Simulation summary

the decomposition of surface-bound MoCl4 to surface-bound MoCl3 and Cl on Mo(110) with 3.6 coadsorbed C2H5 per nm² (supercell area of 1.12 nm²) was studied in harmonic transition-state theory on rev-vdW-DF2 (remark: this method missed its lab check on clean surfaces' barriers; it may split as it lands; may be too fast, as any rise to the separated fragments isn't counted; further bonds break past the saddle), where its 200 °C forward rate constant, log10(k/s⁻¹) equals 10.7, its 300 °C forward rate constant, log10(k/s⁻¹) equals 11.0 and its 400 °C forward rate constant, log10(k/s⁻¹) equals 11.2.

Si adsorbed on Al-terminated NiAl(100) (CsCl structure, one adatom per cell) (surface area per cell: 131 Å²) was studied in PBEsol + Boltzmann transport (remark: the same calculation in r2SCAN missed its lab check on pure metals), where its 1 − p, with p the Fuchs specularity parameter (0 for specular reflection) equals 0.206, its Δρ·d per surface, thick-film limit equals 2.37 μΩ cm nm, its diffuse-scattering cross-section of a single defect equals 24.1 Å² and its increase in ρt over the clean surface, normalized to 1 defect per nm² equals 2.76 μΩ cm nm.

Within r²SCAN+rVV10, the reaction Al-O + NH3 → Al-NH2 + H-O of one molecule with one Al-O bond in glassy Al2O3 (for one 1.88 Å Al–O bond chosen for its low-energy transition state, attacked Al coordinated by 5 O, leaving O by 3 Al, Al–O–Al angles 94° and 131° to that bond) (remark: barely checked against measurements; a learned potential made the glass; other bonds change too; probably about 0.2 eV too low, to judge by coupled cluster on molecules; the search is unsure in glasses with a metal; the attacked bond doesn't fully break) is found to have a ΔE‡ (relative to the separated gas molecule and glass) of 0.37 eV.

Within a mean-field microkinetic model on r²SCAN+rVV10//rev-vdW-DF2 (worse than guessing on published processes), thermal ALD of Ru on Ru(0001) from Ru(cymene)(chd), then H2O (doses: 10 Pa for 2 s then 100 Pa for 10 s, with 5 s purges, chd: 1,3-cyclohexadiene, cymene: p-cymene) (remark: this model missed its lab check; the model has no sink for the precursor's carbon, so any that stays limits growth; near this end, the cycles swing, perhaps falsely, and their mean is taken) is found to have a T_min of the ALD window (scan range 50–400 °C) of 350 °C.

Within scalar-relativistic MP2, the C–I pair (neutral atoms, isolated) (lowest state found, impact parameter b = 0, vs. Ecm) (remark: not checked against measurements) is found to have a distance of closest approach at 1 eV of 1.552 Å, a distance of closest approach at 3 eV of 1.487 Å, a distance of closest approach at 10 eV of 1.349 Å, a distance of closest approach at 30 eV of 1.161 Å, a distance of closest approach at 100 eV of 0.900 Å and a distance of closest approach at 300 eV of 0.656 Å.

Within ωB97X-D3(BJ), the gas-phase formation of TaCl4I and SiH2ClI from TaCl5 and SiH2I2 via ligand exchange is found to have a R_Ta–Cl (reacting bond in reactant 1) of 2.27 Å, a Mayer bond order in reactant 1 of the Ta–Cl bond involved in the reaction of 1.22, an atomic charge of Ta in the first reactant from Hirshfeld population analysis of 0.61 e, a d(Si–I) of the reacting bond in the second reactant of 2.41 Å, a Mayer bond order of the second reactant's reacting silicon–iodine bond of 1.18 and a Hirshfeld charge on Si in the second reactant of 0.24 e.

An O atom (bonded to 4 In; 3.93 Å from the defect) at interstitial H (charge -1; as a hydroxyl; nearest metals In at 2.6 Å, In at 2.7 Å, In at 2.8 Å, In at 2.9 Å and In at 3.0 Å) in non-crystalline In2O3 was studied in LAK on r²SCAN geometries (remark: such values missed their lab check; a learned potential made the glass; metals trap two of the electrons, and in HSE06 such forms are almost never as stable as charge +1; includes a lasting rearrangement of the glass), where its ¹⁷O NMR quadrupolar coupling parameter C_Q equals 2.53 MHz.

heavily F-doped In2O3 (Ia-3) with 2.08% substitution on the O sublattice (9.5×10²⁰ cm⁻³) (periodic dopants in the neutral charge state, lattice vectors of the r2SCAN-relaxed undoped host, spin-orbit effects omitted) was studied in HSE06 on r²SCAN geometries (remark: not checked against measurements), where its Fermi level position above the CBM (pristine host, same electron density, compensating jellium) equals 1.230 eV.